Simulation summary

Calculations on YNbO₄ (P2₁) with MACE-MPA-0 (machine-learned potential) yield a lowest zone-center optical phonon frequency (negative if imaginary) of 95.27 cm^-1. Calculations on a neutral vacancy on the Ta sublattice (V(Ta)) in GaTaC₂ (R3m) (28-atom supercell, elemental reference states) with rSCAN (remark: doubtful: it includes the strain energy of another functional's geometry) yield an E_form of 8.97 eV. With HSE06, we obtain for the (100) surface of Ru2GaP (P21) (4.8 Å film) (remark: doubtful: the step to a band edge, which was taken from another method's bands, may not hold here) a computed smallest valence-to-conduction band gap at the same k-point of 0.429 eV. Calculations on PtPd2Hg (C2/m) with PBE yield a volume of 16.7 Å³ per atom. Calculations on the (0001) facet of FeCo₂ (P3̄m1) (18.5-Å-thick slab) with PBE yield a density of states within about 0.2 eV of the Fermi energy of 1.188 states/eV per atom, a spin polarisation near the Fermi level of -70.14 % and a maximum site-projected spin moment of 2.502 Bohr magnetons. Calculations on GeNiSi (F-43m) with PBE yield a volume of 14.7 Å³ per atom. With LDA, we obtain for a sheet of 2H-SnS2 (P-3m1) (1 layer) an IP of 6.95 eV. Experimentally, SnS2 (P-3m1) has an ionisation energy of 6.44 eV (single crystal, 300 K, slight surface contamination, possible band bending, XPS). With HSE06, we obtain for the (010) facet of HfZrS₄ (P2₁/m) (5.6-Å-thick slab) a computed band gap Eg of 1.53 eV. Calculations on a neutral vacancy on the In sublattice (V(In)) in ScInAlN₃ (P3m1) (24-atom supercell, elemental reference states) with revPBE (remark: doubtful: it includes the strain energy of another functional's geometry) yield an E_form of 3.72 eV. Calculations on fluorite MgF₂ with PBE yield a highest phonon frequency at q = 0 for the cell used in the calculation of 453.2 cm^-1. Calculations on As replacing Si (As(Si)) (site 7 of 7) in Sn₃Si₇ (R3m) (4.76% As doping) with LDA yield a density of states within about 0.4 eV of the Fermi energy of 0.116 states/eV per atom. Calculations on the (100) facet of V₃B₂ (P4/mbm) (8.5-Å-thick slab) with PET-OMAD-S (machine-learned potential) yield a surface formation energy of 3.95 J m-2. With revTPSS, we obtain for the (112̄0) facet of Ga₅P₃As₂ (R3m) (5.9-Å-thick slab) an IP of 5.22 eV. Calculations on the (010) facet of Ga₃PAs₂ (Imm2) (6.0-Å-thick slab) with PBE yield a computed smallest valence-to-conduction band gap at the same k-point of 0.911 eV. Calculations on the (11-20) surface of HfSiC2 (P63mc) (5.0 Å film) with PBEsol yield an electron affinity χ of 3.70 eV. Calculations on the (110) facet of chalcopyrite CuAlTe₂ (4.2-Å-thick slab) with WC yield an IP of 5.12 eV.